Crystal & Space group & Functional & Remark & Density of states within about 0.2 eV of the Fermi level [states/eV per atom] \\
\hline
LiAuAsCl & Pmmn, no. 59 & DFT (PBEsol) & doubtful: the k-mesh, or the interpolation on it, may be too coarse & 0.164 \\